r2SCANh run on glaserite-type K3O8ScV2, Ba-for-K substitution (12-fold site), 16.7% Ba finished: calculated widest gap near the Fermi level = 3.897 eV, calculated gap between filled and empty levels = 0.000 eV, net spin moment of the cell = 1 μB, largest spin moment on one atom = 0.294 μB
HSE run on InAs (indium arsenide) finished: calculated widest gap near the Fermi level = 0.519 eV, calculated gap between filled and empty levels = 0.519 eV; vs experiment: band gap 0.36 eV (cubic, 300 K)